When InVO₄ (011) (Cmcm)/GaN (112̄0) (P6₃mc) is calculated with r²SCAN+rVV10, the interface separation energy is 1.21 J m⁻², the shortest film–substrate distance is 1.91 Å and the interfacial dipole is 0.547 eV.